Relaxed structures from a DFT study of a Si vacancy near the interface of Si3N4 on Si(111)

They can include metastable forms and reference structures, such as a clean host or a free molecule. Learned potentials proposed many of the starting structures, and made any amorphous part.

A periodic cell (H25N83Si171, charge +2), relaxed in r2SCAN:
279
Lattice="11.5491 0 0 0 13.3358 0 -0.9832 0.6514 26.3475" pbc="T T T"
Si 7.42 6.504 0.448
Si 1.606 3.398 0.488
Si 11.131 6.684 0.467
Si 3.607 6.935 0.563
Si 11.222 0.32 0.736
Si 5.266 3.605 0.694
Si 1.785 10.187 0.668
Si 5.685 10.218 0.718
Si 3.488 0.196 0.775
Si 9.316 10.249 0.927
Si 9.338 3.39 1.005
Si 7.486 0.196 1.156
Si 1.636 5.699 1.18
Si 11.311 9.008 1.256
Si 7.472 8.862 1.386
Si 5.433 5.767 1.524
Si 3.686 9.115 1.472
Si 1.572 12.406 1.504
Si 3.477 2.395 1.576
Si 7.249 2.49 1.615
Si 9.312 5.668 1.603
Si 5.462 12.418 1.555
Si 11.323 2.422 1.724
Si 9.43 12.432 1.808
Si 1.661 5.715 3.67
Si 11.315 9.041 3.718
Si 7.438 9.008 3.789
Si 3.628 9.1 3.841
Si 3.545 2.414 3.923
Si 5.498 5.771 3.894
Si 1.624 12.426 3.882
Si 5.475 12.439 3.899
Si 7.368 2.446 3.958
Si 11.297 2.407 4.036
Si 9.334 5.732 3.95
Si 9.416 12.417 4.089
Si 1.685 7.934 4.531
Si 3.554 4.644 4.646
Si 9.387 7.978 4.617
Si 7.412 11.275 4.608
Si 5.468 1.314 4.731
Si 7.391 4.647 4.748
Si 11.31 4.654 4.668
Si 5.516 7.984 4.679
Si 11.322 11.238 4.696
Si 3.565 11.327 4.666
Si 1.663 1.287 4.769
Si 9.317 1.334 4.754
Si 1.686 7.946 6.92
Si -0.261 4.64 7.042
Si 3.574 4.63 7.041
Si 5.501 7.998 7.031
Si 9.355 7.98 6.976
Si -0.247 11.307 7.037
Si 7.398 11.315 6.984
Si 3.581 11.372 7.034
Si 1.667 1.318 7.123
Si 5.49 1.323 7.087
Si 9.321 1.319 7.104
Si 7.401 4.638 7.108
Si -0.252 6.872 7.74
Si 1.684 10.179 7.71
Si 9.338 10.209 7.724
Si 3.593 6.847 7.799
Si 7.422 6.88 7.797
Si 5.485 10.23 7.816
Si -0.28 0.219 7.855
Si 3.593 0.253 7.945
Si 1.653 3.547 7.899
Si 5.481 3.52 7.936
Si 9.344 3.535 7.878
Si 7.393 13.526 7.881
Si 1.695 10.217 10.022
Si 9.325 10.221 10.047
Si -0.271 6.89 10.078
Si 7.408 6.884 10.141
Si -0.276 0.257 10.228
Si 3.629 6.828 10.164
Si 5.478 10.25 10.175
Si 3.61 0.352 10.342
Si 9.323 3.519 10.252
Si 1.646 3.581 10.296
Si 7.386 13.525 10.274
Si 5.496 3.515 10.358
Si -0.254 9.137 10.714
Si 3.556 9.064 10.843
Si 1.691 12.44 10.83
Si 9.351 5.785 10.876
Si 7.424 9.11 10.869
Si 9.357 12.405 10.905
Si 1.658 5.835 10.977
Si -0.291 2.496 11.127
Si 5.558 5.75 11.091
Si 5.448 12.431 11.132
Si 7.441 2.383 11.193
Si 3.518 2.598 11.362
Si -0.324 9.077 12.99
Si 1.639 12.342 13.135
Si 9.337 5.838 13.19
Si 3.48 9.078 13.154
Si 7.332 9.056 13.184
Si 9.349 12.317 13.222
Si 1.651 5.973 13.314
Si 5.556 5.55 13.495
Si 5.37 12.428 13.539
Si -0.267 2.683 13.559
Si 7.604 2.3 13.653
Si 4.219 3.472 13.872
Si 9.343 8.07 13.91
Si -0.232 11.225 13.929
Si 1.44 1.176 14.008
Si 5.369 7.994 14.041
Si 1.538 8.141 14.118
Si 7.387 11.259 14.055
Si 3.414 11.153 14.197
Si 9.655 1.024 14.343
Si -0.245 5.125 14.258
Si 5.441 1.334 14.385
Si 7.694 4.632 14.354
N 3.478 3.576 15.452
H 7.585 11.064 15.52
N 2.108 1.097 15.571
N 9.687 8.258 15.61
N 5.382 8.678 15.627
N 0.171 11.23 15.636
H 7.208 2.031 15.799
N 1.041 8.459 15.817
N 3.018 10.483 15.828
N -0.542 5.901 15.858
H 2.13 13.476 15.923
N 9.919 13.583 15.897
N 8.107 4.812 16.045
H 9.334 9.119 16.018
N 4.856 1.133 16.088
H 6.162 8.372 16.208
Si 3.369 2.038 16.276
Si -0.424 7.651 16.35
Si 1.349 10.128 16.356
Si 4.319 9.58 16.643
H -0.281 3.214 16.748
Si 9.727 5.01 16.68
Si -0.523 12.401 16.712
N 7.221 2.196 16.805
N 10.271 3.377 16.83
Si 3.945 4.269 17.087
Si 7.09 3.897 17.215
Si 8.811 13.338 17.226
N 5.557 4.491 17.279
N 7.097 12.977 17.28
Si 6.007 1.105 17.404
H 3.24 7.633 17.477
H 1.957 5.45 17.559
H 8.221 7.835 17.552
H 3.562 12.385 17.607
N 5.25 10.559 17.686
N 9.721 11.892 17.688
N 0.737 13.031 17.732
N 3.197 2.77 17.798
N 3.653 8.511 17.783
N 2.912 5.434 17.904
H 0.658 0.673 17.98
N 0.998 10.411 18.042
N 10.852 8.159 18.062
Si 6.648 11.482 18.056
N 9.609 5.793 18.201
Si 9.622 2.707 18.276
N 9.397 1.034 18.45
Si 9.297 7.416 18.443
N 7.886 10.341 18.542
N 3.258 12.136 18.543
N 8.136 3.611 18.62
Si 1.592 11.929 18.748
N 5.135 1.412 18.998
H 10.02 5.319 18.998
H 0.126 3.553 19.148
Si 0.104 9.333 19.065
Si 4.491 11.135 19.209
Si 9.273 11.201 19.162
Si 4.451 8.359 19.285
Si 3.735 2.518 19.395
N -0.623 2.924 19.408
N 6.145 8.105 19.354
H 7.339 1.04 19.541
N 5.919 12.057 19.492
Si 3.065 5.534 19.638
Si 7.363 9.239 19.692
H 1.652 1.592 19.925
Si 8.704 0.654 19.959
N 8.486 7.756 20.018
N 10.366 10.141 20.027
N 3.704 7.072 20.068
N 4.053 4.127 20.177
Si 7.766 4.173 20.164
N 6.567 5.402 20.234
Si 5.589 13.574 20.179
N 4.151 9.781 20.269
N 8.615 12.316 20.328
N 1.208 8.975 20.359
N 2.436 1.952 20.465
N 1.523 6.07 20.475
Si 6.821 6.994 20.462
N 1.527 11.941 20.47
Si 2.222 7.641 20.802
N 9.259 4.52 20.925
H 9.078 7.856 20.852
Si 10.365 3.158 20.991
N 9.164 1.819 21.155
N 6.753 3.233 21.217
Si 5.473 4.395 21.184
N 7.216 9.92 21.227
N 4.384 12.924 21.27
Si 1.381 10.457 21.392
N 6.569 0.655 21.572
Si 2.786 12.478 21.645
Si 7.76 11.532 21.732
N 0.32 3.897 21.763
Si 10.228 10.087 21.806
Si 0.661 5.555 21.863
Si 7.602 1.966 21.974
Si 3.789 9.61 22.042
N 6.523 7.338 22.131
Si 2.074 1.94 22.193
N 2.767 8.202 22.351
N 2.763 10.896 22.356
Si 9.419 5.034 22.517
N -0.839 6.197 22.504
N 0.167 10.413 22.534
Si 6.618 8.956 22.559
N 9.138 11.156 22.62
Si 5.501 13.127 22.581
N 5.16 4.979 22.835
N 9.616 8.683 22.765
N 2.427 13.66 22.769
H 2.617 5.474 23.037
N 6.546 11.882 23.017
N 5.096 9.531 23.078
N 0.604 1.92 23.185
N 3.333 2.683 23.225
N 1.695 5.862 23.24
N 8.042 5.496 23.314
N 9.95 3.621 23.407
Si 6.44 6.095 23.376
Si 0.101 3.527 23.479
Si 10.494 7.459 23.648
N 7.809 1.913 23.669
Si 1.988 7.517 23.758
Si 8.919 9.906 23.809
Si 3.3 1.071 24.026
Si 4.377 3.85 23.985
N 4.966 13.906 24.014
N 0.442 8.185 24.13
N 7.301 9.519 24.095
Si 5.956 10.643 24.081
Si 0.214 9.925 24.194
Si 6.354 1.539 24.563
Si 9.122 2.676 24.589
Si 0.588 1.713 24.895
N 5.596 2.999 24.862
N 10.192 10.152 24.921
Si 8.344 5.699 24.995
H 3.925 7.906 24.965
H 2.062 11.155 24.992
N 6.716 6.442 25.146
N 9.678 6.867 25.127
N 0.634 3.494 25.158
H 6.276 3.678 25.201
N 2.962 7.653 25.166
H 4.952 12.256 25.215
H 3.288 5.523 25.314
N 1.152 10.818 25.283
H 10.155 11.09 25.303
N 2.166 1 25.385
N 10.351 1.475 25.357
N 3.85 4.683 25.379
N 5.061 11.253 25.38
N 8.533 4.04 25.603
H 7.666 13.345 25.609
H 8.148 11.294 25.837
N 7.068 0.783 25.871

A periodic cell (H25N83Si171, charge +2), relaxed in r2SCAN:
279
Lattice="11.5491 0 0 0 13.3358 0 -0.9832 0.6514 26.3475" pbc="T T T"
Si 1.597 3.387 0.499
Si 7.41 6.501 0.461
Si 11.123 6.681 0.483
Si 3.6 6.929 0.575
Si 11.21 0.31 0.733
Si 5.257 3.598 0.699
Si 1.777 10.183 0.669
Si 5.676 10.212 0.719
Si 3.48 0.186 0.763
Si 9.306 10.235 0.925
Si 9.328 3.383 1.005
Si 7.473 0.186 1.151
Si 1.627 5.686 1.187
Si 11.302 8.999 1.258
Si 7.459 8.85 1.385
Si 5.421 5.755 1.533
Si 3.674 9.105 1.471
Si 1.561 12.398 1.494
Si 3.469 2.38 1.573
Si 7.238 2.479 1.61
Si 9.299 5.657 1.615
Si 5.448 12.409 1.556
Si 11.308 2.409 1.724
Si 9.415 12.42 1.799
Si 1.641 5.682 3.676
Si 11.296 9.009 3.717
Si 7.42 8.978 3.789
Si 3.61 9.066 3.836
Si 3.527 2.385 3.92
Si 5.475 5.74 3.9
Si 1.605 12.398 3.87
Si 5.456 12.414 3.9
Si 7.349 2.419 3.953
Si 11.275 2.378 4.035
Si 9.308 5.696 3.967
Si 9.395 12.389 4.08
Si 1.665 7.899 4.528
Si 9.367 7.944 4.62
Si 7.392 11.245 4.598
Si 3.543 11.29 4.644
Si 5.449 1.29 4.731
Si 9.295 1.302 4.747
Si 3.532 4.609 4.652
Si 11.289 4.62 4.678
Si 5.495 7.951 4.676
Si 11.301 11.207 4.679
Si 1.641 1.256 4.756
Si 7.356 4.61 4.763
Si 1.661 7.896 6.916
Si 9.338 7.931 6.981
Si 5.479 7.951 7.027
Si 3.555 11.308 7.003
Si 7.378 11.273 6.972
Si 11.279 11.264 7.018
Si 1.639 1.272 7.106
Si 5.465 1.291 7.09
Si 9.294 1.279 7.094
Si 3.543 4.583 7.051
Si 7.348 4.589 7.129
Si 11.257 4.593 7.055
Si -0.273 6.823 7.749
Si 1.655 10.129 7.689
Si 9.315 10.167 7.706
Si 3.57 6.801 7.797
Si 7.394 6.834 7.797
Si 5.462 10.183 7.792
Si 11.242 13.508 7.835
Si 1.626 3.49 7.905
Si 9.298 3.491 7.869
Si 3.567 13.518 7.883
Si 7.365 13.483 7.866
Si 5.421 3.469 7.998
Si 1.649 10.136 9.998
Si 9.311 10.169 10.026
Si -0.283 6.813 10.091
Si 7.377 6.82 10.142
Si 5.455 10.18 10.15
Si 9.251 3.477 10.235
Si 3.591 6.777 10.166
Si -0.302 13.545 10.203
Si 1.592 3.489 10.304
Si 3.561 13.542 10.254
Si 7.364 13.475 10.26
Si 5.385 3.429 10.466
Si -0.292 9.067 10.705
Si 3.522 9.015 10.824
Si 7.407 9.062 10.835
Si 1.644 12.342 10.806
Si 9.315 5.733 10.872
Si 9.335 12.356 10.878
Si 1.635 5.753 10.974
Si -0.376 2.45 11.101
Si 5.508 5.71 11.109
Si 5.429 12.36 11.081
Si 7.378 2.327 11.188
Si 3.373 2.322 11.389
Si -0.287 9.086 12.988
Si 3.457 9.046 13.134
Si 7.396 9.097 13.149
Si 1.669 12.422 13.111
Si 9.341 5.823 13.189
Si 9.378 12.349 13.196
Si 1.709 5.838 13.348
Si -0.257 2.631 13.511
Si 5.649 5.763 13.535
Si 5.351 12.255 13.496
Si 7.537 2.315 13.637
Si 1.792 1.416 13.664
Si 9.367 8.073 13.899
Si -0.199 11.262 13.898
Si 5.424 8.143 14.007
Si 7.462 11.268 14.038
Si 3.64 4.734 14.135
Si 1.526 8.094 14.094
Si -0.27 5.069 14.233
Si 3.357 11.114 14.175
Si 9.651 1.041 14.322
Si 7.658 4.671 14.381
Si 5.633 1 14.467
N 2.223 1.368 15.353
H 7.598 11.079 15.51
N 3.575 3.832 15.551
N 9.689 8.244 15.606
N 5.409 8.756 15.614
N 0.158 11.217 15.616
H 2.111 0.429 15.735
H 7.217 2.145 15.818
N -0.533 5.888 15.839
N 1.047 8.441 15.805
N 3.005 10.478 15.819
N 9.915 13.592 15.877
N 4.889 1.177 16.047
H 9.354 9.116 16.007
N 8.112 4.834 16.06
Si 3.449 2.204 16.186
H 6.205 8.472 16.182
Si -0.418 7.637 16.339
Si 1.337 10.119 16.337
Si 4.32 9.606 16.641
H -0.285 3.196 16.708
Si 9.742 5.018 16.676
Si -0.513 12.41 16.679
N 7.2 2.27 16.827
N 10.278 3.386 16.844
Si 4.024 4.363 17.225
Si 8.832 13.352 17.221
Si 7.119 3.958 17.274
N 7.103 13.013 17.262
Si 6.026 1.152 17.417
N 5.621 4.611 17.434
H 3.225 7.662 17.489
H 1.968 5.413 17.621
H 8.221 7.843 17.551
H 3.566 12.418 17.596
N 5.251 10.589 17.678
N 9.741 11.912 17.686
N 0.775 13.056 17.66
N 3.288 2.809 17.772
N 3.674 8.525 17.782
H 0.663 0.688 17.938
N 2.915 5.475 17.981
N 0.998 10.423 18.025
Si 6.653 11.507 18.044
N 10.859 8.168 18.053
N 9.624 5.808 18.195
Si 9.649 2.726 18.298
N 9.405 1.053 18.446
Si 9.303 7.429 18.437
N 7.889 10.363 18.531
N 3.265 12.163 18.53
N 8.173 3.633 18.651
Si 1.598 11.947 18.713
N 5.15 1.433 18.994
H 10.07 5.348 18.981
Si 0.107 9.347 19.055
H 0.174 3.521 19.177
Si 4.496 11.162 19.204
Si 9.281 11.217 19.156
Si 4.456 8.379 19.294
Si 3.751 2.539 19.394
N -0.603 2.928 19.436
N 6.15 8.12 19.359
H 7.351 1.058 19.538
N 5.929 12.081 19.479
Si 3.066 5.564 19.706
Si 7.368 9.258 19.685
H 1.734 1.464 19.931
Si 8.715 0.67 19.958
N 8.493 7.776 20.014
N 10.368 10.152 20.021
N 3.71 7.107 20.102
N 4.059 4.143 20.207
Si 7.789 4.192 20.191
Si 5.6 13.59 20.174
N 6.59 5.418 20.266
N 4.156 9.809 20.266
N 8.622 12.332 20.322
N 2.443 1.983 20.444
N 1.212 9.001 20.351
N 1.522 11.968 20.441
N 1.528 6.098 20.517
Si 6.83 7.015 20.471
Si 2.22 7.676 20.823
H 9.087 7.878 20.846
N 9.283 4.537 20.944
Si 10.38 3.168 21.017
N 9.171 1.829 21.16
N 6.766 3.244 21.229
Si 5.489 4.409 21.202
N 7.216 9.941 21.219
N 4.388 12.937 21.253
Si 1.375 10.488 21.378
N 6.573 0.665 21.567
Si 2.784 12.505 21.621
Si 7.762 11.55 21.727
N 0.35 3.91 21.789
Si 10.229 10.097 21.803
Si 0.673 5.573 21.903
Si 7.609 1.972 21.979
Si 3.786 9.643 22.041
N 6.527 7.359 22.139
Si 2.062 1.98 22.181
N 2.758 10.931 22.338
N 2.756 8.243 22.367
Si 9.426 5.049 22.536
N -0.83 6.205 22.534
N 0.168 10.431 22.527
Si 6.615 8.979 22.555
N 9.139 11.168 22.613
Si 5.499 13.139 22.572
N 2.423 13.693 22.734
N 5.165 4.996 22.846
N 9.619 8.695 22.769
N 6.548 11.901 23.015
H 2.63 5.503 23.073
N 5.094 9.559 23.072
N 0.592 1.92 23.184
N 3.32 2.708 23.222
N 8.045 5.512 23.323
N 1.706 5.889 23.272
N 9.95 3.621 23.406
Si 6.443 6.114 23.385
Si 0.101 3.527 23.496
N 7.807 1.913 23.673
Si 10.494 7.475 23.666
Si 1.99 7.546 23.776
Si 8.918 9.923 23.807
Si 3.288 1.086 24.007
Si 4.373 3.864 23.989
N 4.954 13.921 23.997
N 0.44 8.207 24.141
N 7.299 9.537 24.09
Si 5.956 10.663 24.082
Si 0.212 9.946 24.191
Si 6.345 1.542 24.559
Si 9.119 2.676 24.591
Si 0.579 1.702 24.892
N 5.592 3.004 24.857
N 10.19 10.174 24.917
Si 8.341 5.706 25.007
H 3.927 7.931 24.988
H 2.061 11.172 25
N 9.674 6.875 25.14
N 0.63 3.484 25.168
H 6.273 3.681 25.2
N 6.713 6.449 25.155
N 2.965 7.669 25.181
H 4.941 12.264 25.224
H 3.282 5.526 25.325
N 1.149 10.834 25.283
H 10.151 11.109 25.306
N 2.16 0.99 25.369
N 10.342 1.469 25.353
N 3.845 4.687 25.386
N 5.058 11.261 25.383
N 8.531 4.04 25.602
H 7.647 13.335 25.6
H 8.134 11.278 25.836
N 7.046 0.771 25.863

A periodic cell (H25N83Si171, charge +2), relaxed in r2SCAN:
279
Lattice="11.5491 0 0 0 13.3358 0 -0.9832 0.6514 26.3475" pbc="T T T"
Si 1.602 3.399 0.491
Si 7.413 6.51 0.453
Si 11.124 6.688 0.479
Si 3.605 6.94 0.582
Si 11.214 0.32 0.733
Si 5.267 3.611 0.694
Si 1.783 10.19 0.673
Si 5.685 10.223 0.72
Si 3.485 0.198 0.764
Si 9.316 10.249 0.932
Si 9.344 3.388 0.994
Si 7.482 0.199 1.152
Si 1.632 5.701 1.189
Si 11.311 9.01 1.273
Si 7.47 8.866 1.389
Si 5.432 5.768 1.536
Si 3.684 9.121 1.478
Si 1.57 12.409 1.498
Si 3.479 2.395 1.568
Si 7.255 2.494 1.613
Si 9.305 5.665 1.603
Si 5.459 12.422 1.556
Si 11.323 2.421 1.724
Si 9.425 12.435 1.809
Si 1.67 5.719 3.686
Si 11.325 9.042 3.732
Si 7.449 9.009 3.796
Si 3.64 9.099 3.848
Si 3.56 2.414 3.92
Si 5.513 5.768 3.908
Si 1.637 12.425 3.878
Si 5.486 12.441 3.904
Si 7.387 2.446 3.962
Si 11.312 2.406 4.04
Si 9.341 5.726 3.956
Si 9.428 12.419 4.094
Si 1.696 7.94 4.548
Si 9.396 7.974 4.621
Si 7.424 11.277 4.611
Si 5.484 1.317 4.733
Si 3.567 4.642 4.651
Si 11.319 4.653 4.675
Si 5.527 7.983 4.686
Si 11.336 11.241 4.701
Si 3.577 11.325 4.665
Si 1.68 1.283 4.765
Si 9.336 1.333 4.767
Si 7.404 4.639 4.768
Si 1.706 7.958 6.944
Si 3.596 4.629 7.048
Si 5.523 7.996 7.04
Si 9.38 7.976 6.983
Si -0.221 11.31 7.046
Si 7.425 11.315 6.99
Si 3.605 11.363 7.031
Si 1.696 1.31 7.118
Si 5.519 1.328 7.094
Si 9.356 1.319 7.122
Si -0.244 4.642 7.051
Si 7.425 4.629 7.136
Si 1.708 10.196 7.744
Si 9.363 10.209 7.723
Si 3.612 6.846 7.805
Si -0.231 6.874 7.752
Si 7.442 6.878 7.803
Si 5.51 10.23 7.818
Si -0.242 0.217 7.875
Si 3.626 0.238 7.928
Si 1.671 3.538 7.885
Si 9.375 3.528 7.91
Si 7.42 13.527 7.886
Si 5.495 3.519 7.964
Si 9.372 10.223 10.048
Si -0.238 6.883 10.092
Si 7.439 6.88 10.146
Si 1.72 10.23 10.069
Si 3.64 6.824 10.171
Si 5.515 10.234 10.183
Si -0.211 0.263 10.256
Si 3.649 0.285 10.316
Si 9.375 3.512 10.297
Si 1.67 3.563 10.272
Si 7.436 13.533 10.283
Si 5.525 3.512 10.399
Si -0.227 9.131 10.725
Si 3.583 9.059 10.848
Si 9.373 5.785 10.879
Si 7.467 9.111 10.858
Si 1.739 12.445 10.932
Si 9.408 12.41 10.89
Si 1.666 5.816 10.967
Si 5.574 5.765 11.091
Si 5.511 12.416 11.133
Si 7.477 2.384 11.213
Si -0.232 2.486 11.188
Si 3.536 2.5 11.269
Si -0.195 9.155 13.009
N 3.317 2.676 13.087
Si 9.382 5.868 13.194
Si 3.513 9.06 13.158
Si 7.414 9.06 13.176
Si 9.455 12.348 13.204
Si 1.761 5.83 13.335
Si 1.836 12.598 13.274
Si 5.589 5.657 13.512
Si 5.457 12.291 13.567
Si 7.607 2.364 13.684
Si -0.123 2.599 13.662
Si 3.58 4.329 13.814
Si 9.432 8.12 13.895
Si -0.076 11.351 13.909
Si 2.08 1.623 13.992
Si 5.432 8.05 14.029
Si 1.578 8.077 14.097
Si 7.539 11.238 14.056
Si -0.245 5.065 14.226
Si 3.442 11.128 14.212
Si 9.682 1.037 14.333
Si 7.663 4.706 14.349
Si 5.75 1.066 14.534
H 7.699 11.052 15.53
N 3.285 3.902 15.553
H 2.274 4.063 15.639
N 9.722 8.247 15.614
N 5.417 8.681 15.638
N 0.197 11.214 15.641
N 1.079 8.42 15.822
N 3.036 10.456 15.834
N -0.521 5.868 15.857
N 9.92 13.561 15.893
N 4.801 1.187 16.027
H 9.406 9.126 16.015
Si 3.282 2.042 16.128
N 8.075 4.871 16.054
H 6.192 8.37 16.221
Si -0.394 7.626 16.343
Si 1.366 10.101 16.346
H 8.018 1.994 16.511
N 7.05 2.275 16.617
H -0.394 3.113 16.603
Si 4.335 9.564 16.64
Si 9.714 5.022 16.668
Si -0.485 12.395 16.693
N 10.204 3.365 16.837
Si 7.062 3.943 17.188
Si 3.906 4.305 17.225
N 7.09 13.01 17.238
Si 8.843 13.266 17.22
N 5.513 4.469 17.31
Si 5.977 1.148 17.378
H 3.215 7.648 17.487
H 8.23 7.836 17.542
H 1.914 5.535 17.63
H 3.539 12.368 17.576
N 3.148 2.736 17.716
N 5.252 10.561 17.681
N 9.762 11.873 17.701
N 0.762 13.076 17.699
N 3.665 8.505 17.79
N 2.85 5.429 18.004
N 1.001 10.411 18.034
Si 6.64 11.497 18.035
H 0.533 0.653 18.079
N 10.87 8.141 18.068
N 9.6 5.786 18.2
Si 9.628 2.718 18.31
N 9.338 1.046 18.414
Si 9.304 7.416 18.435
N 7.88 10.355 18.529
N 3.257 12.139 18.523
N 8.11 3.594 18.588
Si 1.592 11.936 18.722
N 5.094 1.421 18.956
H 10.102 5.347 18.964
Si 0.107 9.335 19.058
H 0.146 3.491 19.184
Si 4.488 11.142 19.198
Si 9.274 11.192 19.167
N 6.137 8.105 19.349
Si 4.443 8.359 19.3
Si 3.676 2.497 19.355
N -0.634 2.902 19.446
H 7.296 1.03 19.508
N 5.913 12.081 19.464
Si 3.026 5.547 19.718
Si 7.353 9.243 19.676
Si 8.661 0.655 19.942
H 1.691 1.407 19.949
N 8.481 7.761 20.007
N 10.361 10.134 20.027
Si 7.753 4.175 20.141
N 3.693 7.084 20.105
N 4.02 4.111 20.164
N 6.549 5.404 20.213
Si 5.571 13.59 20.152
N 4.15 9.793 20.268
N 8.602 12.32 20.314
N 2.397 1.956 20.435
N 1.206 8.993 20.36
N 1.51 11.96 20.448
N 1.502 6.097 20.521
Si 6.817 6.996 20.457
Si 2.208 7.667 20.832
H 9.07 7.867 20.842
N 9.243 4.524 20.913
Si 10.344 3.155 21.033
N 9.127 1.818 21.132
N 6.738 3.235 21.194
Si 5.458 4.392 21.169
N 7.204 9.925 21.211
N 4.368 12.928 21.237
Si 1.367 10.479 21.384
N 6.54 0.669 21.547
Si 2.771 12.494 21.623
Si 7.749 11.531 21.722
N 0.331 3.906 21.776
Si 10.222 10.085 21.806
Si 0.648 5.568 21.904
Si 7.575 1.97 21.963
Si 3.778 9.631 22.043
N 6.516 7.342 22.125
Si 2.045 1.966 22.182
N 2.752 10.921 22.341
N 2.751 8.231 22.373
Si 9.396 5.041 22.508
N 10.69 6.196 22.522
N 0.159 10.424 22.531
Si 6.608 8.963 22.551
N 9.128 11.159 22.606
Si 5.481 13.132 22.556
N 2.411 13.683 22.736
N 5.146 4.981 22.818
N 9.607 8.687 22.766
N 6.533 11.894 22.996
H 2.6 5.481 23.085
N 5.088 9.544 23.071
N 0.578 1.915 23.179
N 3.306 2.701 23.211
N 8.027 5.497 23.314
N 1.681 5.883 23.274
N 9.927 3.591 23.355
Si 6.426 6.099 23.375
Si 0.083 3.522 23.484
N 7.786 1.907 23.654
Si 10.479 7.466 23.662
Si 1.978 7.537 23.782
Si 8.91 9.917 23.805
Si 3.278 1.081 24.007
Si 4.361 3.858 23.979
N 4.943 13.911 23.987
N 0.427 8.198 24.134
N 7.291 9.531 24.082
Si 5.949 10.657 24.075
Si 0.204 9.938 24.195
Si 6.332 1.532 24.553
Si 9.105 2.665 24.573
N 5.575 2.993 24.847
Si 0.568 1.706 24.892
N 10.181 10.165 24.914
Si 8.332 5.703 24.998
H 3.913 7.951 24.98
H 2.057 11.159 24.996
N 6.703 6.444 25.142
N 9.665 6.872 25.134
N 0.609 3.492 25.155
H 6.249 3.668 25.205
N 2.958 7.668 25.182
H 4.94 12.263 25.215
N 10.332 1.468 25.345
H 3.318 5.556 25.314
N 1.145 10.825 25.283
H 10.142 11.094 25.317
N 2.153 1.001 25.369
N 3.854 4.697 25.375
N 5.057 11.261 25.376
N 8.539 4.036 25.585
H 7.654 13.344 25.601
H 8.147 11.292 25.841
N 7.047 0.777 25.859
